Simulation summary

formula; space group; system; functional; remark; result
NiLaSi2; #63; (010) surface plane, top layer La, then Si; r2SCAN; -; workfunction 2.31 eV
V2Zn2BaO8; #147; (0001) surface plane, top layer O, then Zn; r2SCAN; -; surface energy 0.76 J/m2
CdAg2SiSe2S2; #5; Sr_Ag defect, growth conditions most conducive to defect formation; r²SCAN with HSE06 band edges; -; defect formation enthalpy with the Fermi energy at midgap 1.53 eV
BiY3O7; #2; Bi_i defect; r²SCAN with HSE06 band edges; further charges may be stable; "(3+/+) defect level above the top of the valence band 1.35 eV; (3+/+) defect level below the bottom of the conduction band 1.70 eV"
ZnCdSe2; #115; (100) surface plane, top layer ZnSe, then CdSe, from the bulk band edges; r²SCAN+rVV10; -; EA 4.66 eV
Ca3Al2N4; C2/c; Ca on Al's site; HSE06; further charges may be stable; "(0/-) defect level above the top of the valence band 0.94 eV; (0/-) defect level below the bottom of the conduction band 2.81 eV"
CuPd2Ba6; #12; -; r²SCAN+rVV10; -; formation energy per atom -0.24 eV atom⁻¹
Ga4Sb3As; I-42m; Sb on Ga's site; r²SCAN+rVV10 with HSE06 band edges; -; "(2+/+) defect level above the top of the valence band 0.28 eV; (2+/+) defect level below the bottom of the conduction band 0.59 eV; (+/0) defect level above the top of the valence band 0.63 eV; (+/0) defect level below the bottom of the conduction band 0.24 eV"
K5AgO2S; P4/mmm; F on O's site; r²SCAN+rVV10 with HSE06 band edges; -; "(+/0) defect level above the top of the valence band 2.06 eV; (+/0) defect level below the bottom of the conduction band 0.88 eV; (0/-) defect level above the top of the valence band 2.55 eV; (0/-) defect level below the bottom of the conduction band 0.38 eV"
FeSe2; Pa-3; (100) surface, ending in Se over Fe, from the bulk band edges; r2SCAN; -; EA 4.77 eV
SnTiS3; #62; (001) surface plane, top layer S, then Sn, from the bulk band edges; r²SCAN+rVV10; -; ionization potential 5.31 eV
SmCoO3; Pnma; (100) surface, ending in 2 O over Sm; r²SCAN+U; -; surface energy 1.78 J/m2